First-principles data

Formula & Symmetry & Functional & Remark & Mixing energy relative to Zn$_5$NiSe$_8$ and Cu$_5$NiSe$_8$ in the F-43m structure [meV per atom] \\
\hline
Zn$_4$CuNiSe$_8$ & #216 & DFT (PBEsol) & doubtful & 17.09 \\